zinc-blende Sn₀.₅Ge₀.₅, (110) surface plane, 6.5 Å layer with hydrogen surface passivation; PBE+D3(BJ); VBM depth below vacuum 4.6 eV
monoclinic zirconium(IV) oxide [P2₁/c], (001) surface plane, t_film = 8.0 Å; DFT-PBE; VBM depth below vacuum 7.1 eV
trigonal Ga₂NAs [P3m1], (11-20) surface plane, t_film = 3.6 Å; DFT-PBE; VBM depth below vacuum 5.3 eV
La2GaAlO6 [I4/m], (100) surface, 10.8 Å film; DFT (LDA); VBM depth below vacuum 6.5 eV
Ga2SeS, neutral Se vacancy in a sheet, 48-atom cell; AM05; VBM depth below vacuum 5.4 eV
monoclinic zinc tin trioxide [C2/m], (100) surface plane, t_film = 12.6 Å; DFT-PBE; VBM depth below vacuum 6.2 eV
Na2Se, (110) film, about 10 Å thick, with Li for the outermost Na; DFT (r2SCAN); VBM depth below vacuum 5.5 eV
zinc-blende gallium monoarsenide, (110) surface plane, t_film = 8.1 Å; SCAN; VBM depth below vacuum 5.2 eV [experiment: ionisation energy = 5.5 eV (zinc blende, single crystal, (110) face, cleaved in UHV)]
monoclinic argentic fluoride [P2₁/c], isolated sheet, 2-layer stack; PBE+D3(BJ); VBM depth below vacuum 7.1 eV
orthorhombic arsenic mononitride [Cmc2₁], isolated sheet, 3-layer stack; RPBE; VBM depth below vacuum 4.8 eV
orthorhombic Ga₃As₂Sb [Imm2], (100) surface plane, t_film = 8.3 Å; PBE0@PBE; VBM depth below vacuum 5.5 eV
skippenite (Bi₂Se₂Te) [R-3m], isolated sheet, 3-layer stack; PBE+D3(BJ); VBM depth below vacuum 5.5 eV
Li2O [Fm-3m], (111) surface, 10.6 Å film; DFT-PBEsol; VBM depth below vacuum 4.0 eV
ZrPtS2Se2, I substituting for S (next to 1 Pt and 2 Zr) in a sheet, 12.5% I; DFT (r2SCAN) (remark: doubtful); VBM depth below vacuum 5.7 eV
3C-aluminium nitride, (110) surface plane, t_film = 7.7 Å; RPBE; VBM depth below vacuum 5.4 eV [experiment: AlN (P63mc): ionisation energy = 9.5 eV (air-exposed epitaxial film, unchanged after sputter and anneal, synchrotron ARUPS)]
rhombohedral BAlP₂ [R3m], (11-20) surface plane, t_film = 5.3 Å; PBE+D3; VBM depth below vacuum 4.6 eV
rhombohedral CdHgSSe [R3m], (11-20) surface plane, t_film = 8.5 Å; revPBE+D3(BJ); VBM depth below vacuum 5.6 eV
tetragonal Ga₂AlSbAs₂ [I-4m2], (100) surface plane, t_film = 4.1 Å; DFT-PBEsol; VBM depth below vacuum 4.9 eV
wurtzite aluminium arsenide, (11-20) surface plane, t_film = 4.0 Å; RPBE+D3; VBM depth below vacuum 5.6 eV [experiment: AlAs (F-43m): ionisation energy = 6 eV]
trirutile-type lithium hexafluorotitanate, (001) surface plane, t_film = 9.1 Å; DFT (r2SCAN); VBM depth below vacuum 8.8 eV
rutile germanium(IV) oxide, (100) surface plane, t_film = 6.6 Å; PBE+D3(BJ); VBM depth below vacuum 8.4 eV
orthorhombic CdAs [Pbca], (010) surface plane, t_film = 3.9 Å; PBE+D3; VBM depth below vacuum 4.5 eV
HfPtSe₄, isolated sheet; r2SCAN+rVV10; VBM depth below vacuum 5.5 eV
gallium monotelluride, isolated sheet; TPSS; VBM depth below vacuum 5.1 eV